body-centered cubic tungsten was studied in DFT (r2SCAN), where its density of states within about 0.4 eV of the Fermi energy equals 0.441 states/eV per atom and its highest zone-center phonon frequency of the computed cell equals 177.1 cm^-1. ordered In$_{2.5}$Al$_{0.5}$N$_2$P (space group R3, #146) was studied in DFT (r2SCAN), where its density of states within about 0.4 eV of the Fermi energy equals 0.088 states/eV per atom. Within TM, SnSTe (space group F-43m) (on the lattice of ReSTe) is found to have a density of states within about 0.4 eV of the Fermi energy of 0.301 states/eV per atom. Within DFT (PBEsol), the vanadium palladium telluride VPd$_5$Te (space group P4/mmm, #123) (+1.5% uniaxial strain along [001]) is found to have a density of states within about 0.4 eV of the Fermi energy of 0.883 states/eV per atom, a largest local magnetic moment (spin contribution) of 1.526 Bohr magnetons, a total energy per atom referenced to zero strain of 1.032 meV atom⁻¹ and a uniaxial stress σ (positive in tension) of 1.586 GPa.